DFT results

Task: estimate the HSE06 result for an aluminum substitutional on indium paired with a molybdenum substitutional on indium in bixbyite In₂O₃ (space group Ia3̄, No. 206) (charge +1, spin 1, on the In site with 6 O at a mean 2.18 Å and the In site with 6 O at a mean 2.19 Å, about C1 symmetry, nucleus: In with 6 O at 2.13 to 2.26 Å, 3.39 Å from the atom with the most spin) (remark: rough, as it's sensitive to the k-mesh; the isotropic part lacks core polarization).
Answer: isotropic ¹¹⁵In hyperfine coupling a 108 MHz and axial ¹¹⁵In hyperfine coupling b (A∥ = a + 2b) 2.21 MHz